{"formula": "MgPbSSe", "sg": "P-6m2", "case": "neutral S-on-Se antisite, 32-atom cell, from the pure elements", "xc": "rSCAN", "remark": "doubtful: it includes the strain energy of another functional's geometry", "defect formation energy [eV]": -0.25}